DFT results

With MACE-MPA-0 (machine-learned potential), we obtain for Mg5HgO6 [Cmmm, No. 65] a shear modulus (VRH average) of 75.92 GPa, an isotropic Young's modulus in the Voigt–Reuss–Hill (VRH) scheme of 192.4 GPa, a Poisson's ratio (Hill) of 0.267, a vL (polycrystal) of 6.648 km/s, a transverse elastic wave velocity in the polycrystal of 3.748 km/s and a θD from the mean sound velocity of 563.3 K.
Calculations on Mg3Zn3Al4N8 [C2, No. 5] (+1.5% uniaxial strain along [010]) with HSE06@PBE yield a calculated bandgap of 3.14 eV.
Calculations on beta-K2CO3 with mBJ yield a calculated lowest direct band-gap energy E_dir of 7.464 eV.
Calculations on Na2MgSiO4 [C2221] with DFT-LDA yield a calculated lowest direct band-gap energy E_dir of 3.659 eV.
With DFT (PBEsol), we obtain for ThSn2O6 [P-31m, No. 162] a V/N of 13.8 Å^3/atom.
With MACE-MPA-0 (machine-learned potential), we obtain for Nb2CN [Pmmm, No. 47] a V/N of 11.2 Å^3/atom.
With revPBE, we obtain for rock-salt TiC a density of states within about 0.2 eV of the Fermi energy of 0.149 states/eV per atom.
Calculations on L10 CoNi (at 15 GPa) with vdW-DF-cx yield a lowest Γ-point phonon frequency excluding acoustic modes (imaginary reported as negative) of 248.3 1/cm.